DFT results

CaZrO3 with the perovskite structure, (001) thin film at a biaxial misfit strain of 0%, Pnma symmetry
functional: PBEsol
remark: not checked against measurements
minimum Γ-point optical phonon wavenumber (20-atom cell, without LO/TO splitting): 86 cm-1
highest zone-centre optical phonon frequency in the 20-atom cell without LO-TO splitting: 760 cm-1

hydroxylated α-cristobalite SiO2(101) (single silanols, 4.9 OH/nm²), C atom (in a molecule with no bond to the surface; bonded to H, N and C; one of 2 alike) of intact adsorbed pyridine, surface coverage 0.61 nm⁻²
functional: r²SCAN on r²SCAN+rVV10 geometries
Bader atomic charge q(C) in the electronic ground state: 0.57 e
final-state Bader charge of C, including the core-hole charge: -0.69 e
number of electrons gained by the adsorbate on core-hole formation from Bader analysis, which overestimates the charge transfer: 0.08
spread of the C 1s initial-state shifts across like atoms (highest minus lowest): 0.09 eV

wurtzite AlN (0001) film sandwiched between short-circuited SrO-terminated SrRuO3(001) electrodes, cubic-phase perovskite SrRuO3 strained onto a film of 8 cation planes, atomically abrupt contacts, single-domain state
functional: PBEsol on r²SCAN+rVV10 geometries
remark: the same calculation in HSE06 missed its lab check; an electrode reconstructed; carriers spilled into the film in r2SCAN+rVV10, so barriers and fields reflect a pinned band edge, not the interface
electron Schottky barrier height with polarization pointing away from the interface: 4.38 eV
electron barrier Φ_e at the interface with positive bound polarization charge: -0.12 eV
φ_Bp at the interface where P points from the electrode into the film: -0.36 eV
E_F − E_V at the interface that the polarisation points towards: 4.14 eV

fluorinated monoclinic HfO2(-111) surface (18.3 F/nm²), surface Hf atom (bonded to 4 F and 4 O; 2.2 Å below the adsorbate-free surface's top heavy atom) beside intact adsorbed acetic acid, surface coverage 0.76 nm⁻²
functional: PBEsol ΔSCF on r²SCAN+rVV10 geometries
remark: its lab check passed, but had no case like this; the surface is metastable, as it has a lower form; a bond of the surface opens; less sure for a transition metal in a compound
ΔE_B(Hf 4f7/2) relative to the substrate line: 0.87 eV

amorphous In-Ga mixed oxide with a molar In-to-Ga ratio of 1:1, O atom (bonded to 3 Ga at 1.83 to 2.05 Å) (the higher in coupling of 2 such), quenched structure 3, no defects
functional: r2SCAN
remark: such values missed their lab check; a learned potential made the glass
¹⁷O NMR quadrupolar coupling parameter C_Q: 4.91 MHz
quadrupolar asymmetry parameter η_Q: 0.42

amorphous In-Zn oxide (In:Zn = 1:1), In atom (neighbours O at 2.06, 2.10, 2.11, 2.14 and 2.17 Å; nearest metal Zn at 3.03 Å; 2.34 Å from the defect) at an O vacancy (charge +2; the missing O was bonded to 4 In; nearest metals In at 2.3 Å, In at 2.3 Å, In at 2.3 Å, In at 2.5 Å and In at 3.3 Å)
functional: LAK on r²SCAN geometries
remark: such values missed their lab check, which had only other elements; a learned potential made the glass; the structure isn't a minimum in HSE06; includes a lasting rearrangement of the glass
¹¹⁵In NMR quadrupolar coupling parameter C_Q: 208 MHz
quadrupolar asymmetry parameter η_Q: 0.42

ScGe2 [#63]
functional: TASK
remark: not checked against measurements
G/A (ballistic) across (111): 0.622 ×10¹⁵ S/m²
orientation-averaged ballistic conductance per unit area: 0.583 ×10¹⁵ S/m²

clean (100) facet of TiN, ordered monolayer of the thiol C2H6S (R-SH → RS* + ½ H2, R = ethyl), surface density 3.74 molecules per nm², 1 in each cell
functional: r²SCAN+rVV10 on rev-vdW-DF2 geometries
remark: not checked against measurements
reaction energy per molecule relative to the uncoated surface and gas-phase molecules (negative = favorable): -1.39 eV
bare-substrate work function: 2.80 eV